Compound & Space group & Case & Method & Result \\
\hline
intermetallic Ir$_8$Co(100) & #139 & slab thickness = 4.0 Å & PBEsol & mean distance to the nearest neighbour 2.523 Å; distance between the film's outermost nuclei 2.500 Å; shortest distance between two atoms 2.454 Å \\
Y6Au5Sn & Cmmm & (010) surface, 7.6 Å film & vdW-DF2 & density of states within about 0.2 eV of the Fermi level 0.828 states/eV per atom \\
TiCu2 & Cmcm & (010) surface, 6.8 Å film & PBEsol & work function 4.45 eV \\
Y$_8$Si$_5$As & #82 & $\mathrm{V_{Y}}$ (q = 0) defect (site 2 of 2), 28 atoms per supercell & r2SCAN & mean outward shift of the defect site's first shell of neighbours -0.030 Å; largest shift of a host atom 0.363 Å \\